Computed values

HSE06 gives Mo2Si (space group I4/mcm, no. 140) (at the lattice parameters of Ta2Si) a lowest zone-center optical phonon frequency (negative if imaginary) of 75.58 cm-1.
HSE06 gives ordered Mg0.5Hg0.5Se (space group I-42d, no. 122) (+2% [001] uniaxial strain) a lowest zone-center optical phonon frequency (negative if imaginary) of 32.63 cm-1.